DFT results

Q: What does GGA-PBE give for HfSi4Ti (Amm2, no. 38)?
A: The volume is 15.4 Å³ per atom.

Task: estimate the GGA-PBE result for Ba2O6TiZr (Fm-3m, no. 225).
Answer: volume 14.0 Å³ per atom